Simulation summary

Formula, Space group, Case, Theory, Remark, Result
CH₃CHCH₂/β-Mo₂N(001) (mixed Mo/N termination), -, -, rev-vdW-DF2, this method missed its lab check on binding energies, free energy of adsorption with harmonic vibrational contributions at 200 °C and 10 Pa -0.22 eV; free energy of adsorption with harmonic vibrational contributions at 300 °C and 10 Pa 0.07 eV; free energy of adsorption with harmonic vibrational contributions at 400 °C and 10 Pa 0.35 eV
tetragonal TiAlN₂, I4₁/amd, "vacancy-mediated migration of Au, ordered alloy, substitutional on the N site, paired with a N vacancy", RPBE on r²SCAN geometries, not checked against measurements; activation energies built on it missed their lab check, "activation energy for migration within the (001) plane 3.33 eV; Em (3D), upper bound 3.60 eV; highest saddle-point energy for solute jumps, relative to the most stable solute–vacancy pair 1.87 eV"
cyclo[C(CCH)CCHCHCHCH] surface species on molybdenum (110), -, -, rev-vdW-DF2, -, adsorbate net charge from Bader charge analysis -2.14 e; work function shift on adsorption at 1 adsorbate per 1.12 nm² -0.53 eV; highest-frequency harmonic mode of the adsorbate 3063 cm-1
Co(0001) with adsorbed CH₃N(CH₃)CHCHN(CH₃)CH₃, -, -, detailed balance with unit sticking on optB88-vdW//rev-vdW-DF2, the same calculation in rev-vdW-DF2 missed its lab check on binding energies, log₁₀ of the desorption rate coefficient in s⁻¹ at 200 °C -0.5; log₁₀ of the desorption rate coefficient in s⁻¹ at 300 °C 3.0; log₁₀ of the desorption rate coefficient in s⁻¹ at 400 °C 5.4
gas-phase dissociative ionization e⁻ + CH2C≡CH → C2H⁺ + CH2 + 2 e⁻, -, parent molecule: propargyl radical, PBE0-D3(BJ)//ωB97X-D3(BJ), not checked against measurements, 0 K thermochemical threshold energy 17.86 eV
amorphous Ga-Zn oxide (Ga:Zn = 1:5), -, "O atom (bonded to 4 Zn at 1.92 to 2.03 Å), defect-free, quenched sample 1", r²SCAN with semicore states, such values missed their lab check; a learned potential made the glass, electric quadrupole coupling constant C_Q of the O-17 nucleus 1.54 MHz
the aqueous reaction HCl + GeH3(OH) → H2O + GeH3Cl, -, "undissociated molecules at 1 mol/L in pure water, no explicit solvent", PBE0-D3(BJ)/SMD//B3LYP-D4, checked against only a few measurements, ΔrG(25 °C) -53.8 kJ/mol
hexagonal La₂O₃, -, "O-site vacancy (VO), charge -2, spin 1, on the O site with 4 La at a mean 2.39 Å, about C3v symmetry, nucleus: La with 7 O at 2.37 to 2.77 Å, 6.02 Å from the atom with the most spin", HSE06, "hardly checked against measurements for such a metal; the orbital term is left out, and may be large; the isotropic part lacks core polarization", ¹³⁹La isotropic hyperfine coupling constant -60.4 MHz; ¹³⁹La dipolar hyperfine term A_dip (A∥ = A_iso + 2A_dip) -5.64 MHz
"breaking of the Si-O bond in a cluster model of SiO₂, Si(OH)₂F-OSi(OH)₃, on reaction with HF₂⁻ in the aqueous phase", -, "3 additional explicit water molecules, 1 M etchant, associative mechanism", PBE0-D3(BJ)/SMD//B3LYP-D4, this method missed its lab check, "complexation free energy at 25 °C (reactant complex minus separated reactants) -14.9 kJ/mol; ΔG‡(TS1) vs. separated reactants (Si–F formation + H transfer, 25 °C) 17.4 kJ/mol; Gibbs free energy of the first intermediate (adduct) relative to the separated reactants at 25 °C -1.0 kJ/mol; G_rel of intermediate 2 (adduct, 25 °C, reference: reactants at infinite separation) 22.3 kJ/mol; Gibbs energy ΔG of the Si–O bond-breaking transition state TS3 at 25 °C referenced to infinitely separated reactants 34.3 kJ/mol; relative Gibbs energy of the post-reaction complex (25 °C, separated reactants as zero) -11.7 kJ/mol"
Ni segregated to the Σ7 (213̄0)[0001] symmetric tilt GB in hexagonal close-packed Ru, -, "replacing Ru, 1.64 solute atoms per nm²", PBEsol + Landauer transport, the same calculation in r2SCAN missed its lab check on pure metals' clean boundaries; may not be converged, solute contribution to the specific grain boundary resistance -0.007 fΩ m²; resistance-area product 0.573 fΩ m²; R̄ 45.5 %; Landauer conductance per unit area 0.7946 ×10¹⁵ S/m²
an N dangling bond (backed by two Si) near the interface of nitrided SiO2 on Si(110), -, "0.3 Å into the amorphous SiO2 from interface 2, total charge +1, reaction: N-H → bare N + H in a nearby bond", HSE06, "one path at one site in one model; a carrier stays in the bands, so the reacting atoms have another charge; not checked against measurements", "activation energy of the forward reaction 3.22 eV; back-reaction barrier, Eb,rev 1.01 eV; ΔE = E_final − E_initial 2.21 eV"
gas-phase dissociative electron attachment e⁻ + SiF3(NMe2) → SiF3 + NMe2⁻, -, -, PBE0-D3(BJ)//ωB97X-D3(BJ), not checked against measurements, 0 K thermochemical threshold energy 3.91 eV